[r2SCAN] SrAl2Te4 (space group P4/nbm): electron effective mass = 0.29 electron masses
[SevenNet-l3i5 (machine-learned potential)] BiCu3Se4 (space group Pmn2_1, #31): volume = 24 Å³ per atom
[HISS] AcKCl4 (space group P4/mmm, #123), sodium substitutional on potassium (Na_K), 25% Na: calculated widest gap near the Fermi level = 6.409 eV, calculated gap between filled and empty levels = 6.409 eV
[HSE06] BaNiSi (space group P4/nmm), (100) surface, 6.0 Å film: work function = 2.7 eV
[r2SCAN] PdPtTi2 (space group Cmmm, #65), neutral vacancy on the titanium sublattice (V_Ti), 32-atom cell: density of states within about 0.4 eV of the Fermi level = 1.047 states/eV per atom
[r2SCAN+D3(BJ)-ATM] InZnNO (space group Pca2_1, #29), (100) face, 8.8 Å film: ionization energy = 5.5 eV
[PBEsol] Fe3Ru6Ti2HfC3 (space group C2/m, #12): density of states within about 0.4 eV of the Fermi level = 0.484 states/eV per atom, energy of mixing from HfRu2FeC and TiRu2FeC in the P4/mmm structure = 2.749 meV/atom
[LDA] ordered InCl0.6I0.4 (space group C2/m, #12), (010) face, 9.5 Å film (remark: doubtful: it includes the strain energy of another functional's geometry): surface energy = 0.2 J/m²
[HSE06] La8AgCu2 (space group C2/m), (010) surface, 7.7 Å film: density of states within about 0.2 eV of the Fermi level = 1.004 states/eV per atom
[r2SCAN] SrNi6P2 (space group P4/mmm): lattice constant a = 3.816 Å, lattice constant c = 8.641 Å
[r2SCAN+SOC] Al2LaSi2 (space group P-3m1, #164), neutral vacancy on the silicon sublattice (V_Si), 45-atom cell: density of states within about 0.4 eV of the Fermi level = 0.370 states/eV per atom
[rMS-RPBEl] SnTiZr2 (space group P4/mmm, #123), neutral antisite titanium on the tin sublattice (Ti_Sn), 32-atom cell: density of states within about 0.4 eV of the Fermi level = 1.185 states/eV per atom
[HISS] Rh5Ir3 (space group P4/mmm, #123), (110) face, 5.7 Å film: density of states within about 0.2 eV of the Fermi level = 0.914 states/eV per atom
[LDA] Zr2HF (space group P-4m2): density of states within about 0.4 eV of the Fermi level = 0.505 states/eV per atom
[r2SCAN+rVV10] ordered Hg0.25Zn0.75Se0.25Te0.75 (space group P3m1, #156), iodine substitutional on tellurium (I_Te) (next to 1 Hg and 3 Zn), 1 in 12: substitution energy = 0.9 eV
[PBEsol] GaAl2Li3S6 (space group Cm, #8) (remark: doubtful): hole mass (harmonic mean over directions) = 0.609 m_e
[r2SCAN+rVV10] Sc3RhAu2 (space group P4/mmm), neutral Au-on-Rh antisite, 24-atom cell: density of states within about 0.4 eV of the Fermi level = 0.638 states/eV per atom
[PBEsol] YCuMo2O8 (space group P-1): median energy of the optical transitions = 4.711 eV
[optPBE-vdW] CuNi2Ti (space group Pmmn, #59): density of states within about 0.2 eV of the Fermi level = 0.546 states/eV per atom
[TM] RuRhPt6 (space group P4/mmm), neutral C interstitial, 32-atom cell: density of states within about 0.4 eV of the Fermi level = 1.372 states/eV per atom
[HSE06] La2WN4 (space group Fddd), (010) surface, 5.3 Å film: calculated smallest direct gap = 2.369 eV
[r2SCAN+rVV10] CoLiNa2H6 (space group P-3m1, #164), neutral interstitial oxygen (O_i), 60-atom cell, from the pure elements: formation energy = -2.8 eV
[HSE06] Al6PAsSb4 (space group P1, #1), neutral native phosphorus interstitial (P_i), 48-atom cell: calculated widest gap near the Fermi level = 1.085 eV, calculated gap between filled and empty levels = 1.085 eV, net spin moment of the cell = 1 μB, largest spin moment on one atom = 0.306 μB
[LDA] Ir2YB2 (space group Fddd, #70), (010) face, 4.6 Å film (remark: doubtful: it includes the strain energy of another functional's geometry): surface energy = 2.4 J/m²
[PBEsol] HfIrCoIn (space group F-43m): bulk modulus = 193 GPa
[PBEsol+DMFT] NiRh3 (space group Pm-3m, #221), (111) face, 6.4 Å film: largest lasting moment of a d shell in the paramagnet = 0.505 μB, largest instantaneous moment of a d shell = 1.311 μB, mass enhancement of the quasiparticles = 1.723
[r2SCAN+SOC] RhIrBaP2 (space group I-4m2, #119): density of states within about 0.4 eV of the Fermi level = 0.524 states/eV per atom
[r2SCAN] AuSrO2 (space group C2/m, #12), nitrogen substitutional on oxygen (N_O) (4-fold site), 1 in 12: net spin moment of the cell = 1 μB, largest spin moment on one atom = 0.602 μB
[PBEsol] ordered In0.4Ga0.4Al0.2N (space group C2, #5): electron effective mass = 0.12 electron masses
[r2SCAN] PdRhAs (space group P-62m, #189), (10-10) face, 16.7 Å film: surface energy = 1.5 J/m²
[HISS] Al5NbTi4 (space group Cm, #8), lead substitutional on aluminum (Pb_Al) (next to 6 Al, 2 Nb and 4 Ti), 1 in 15: density of states within about 0.4 eV of the Fermi level = 0.445 states/eV per atom
[HSE12] VMoS4 (space group Cm, #8), 2D sheet, 2 layers: calculated band gap = 0.0 eV